Compound & Symmetry & System & Functional & Remark & Result \\
\hline
Mn$_4$PtNi$_5$ & P4/mmm, tetragonal & - & r2SCAN & doubtful: it includes the strain energy of another functional's geometry & E$_f$ -0.23 eV atom⁻¹ \\
ordered Zr$_{0.5}$Ti$_{0.5}$N & P$\bar{6}$m2, hexagonal & started as P-6m2 & r2SCAN & - & DOS within ~0.2 eV of E$_F$ 0.278 states/eV per atom \\
InScO$_3$ & R$\bar{3}$c, rhombohedral & - & PBE & without LO-TO splitting & top zone-centre optical mode 617 cm⁻¹ \\
Pb2CuZnO4 & P4/mmm & on the lattice of Pb2CuCdO4 & PBE & - & mean NN distance 2.055 angstrom; mean bond length between the Zn site and its 2 nearest neighbours 1.783 angstrom \\